Compound, Symmetry, Method, ΔH_f [eV per atom]
tetragonal Sr2Pt3AgAs4, "P-4m2, #115", r²SCAN, -0.79
tetragonal LiNiAlF6, "P42nm, #102", r2SCAN+U, -3.22
cubic Cs2PtH6, "Fm-3m, #225", r²SCAN, -0.48
trigonal Gd3N2S, "P-3m1, #164", r²SCAN, -1.95